DFT results

| Compound | Symmetry | Theory | Formation energy [eV per atom] |
|---|---|---|---|
| MoNi2Si2 | P4/mbm | DFT-r2SCAN | -0.42 |
| orthorhombic EuAu₂ | Imma | DFT-r2SCAN | -0.82 |
| rhombohedral Ba₂BiI | R-3m | r2SCAN+rVV10 | -1.58 |
| KGeBr3 | Pna21 | r2SCAN+rVV10 | -1.16 |
| tetragonal YPt₃Ga₄ | P4/mmm | DFT-r2SCAN | -0.85 |
| NiCoCrO4 | P41 | r2SCAN+U | -1.61 |
| monoclinic potassium magnesium phosphate | P2₁/c | DFT-r2SCAN | -2.72 |
| rhombohedral Ag₆CdF₁₂ | R-3 | DFT-r2SCAN | -1.44 |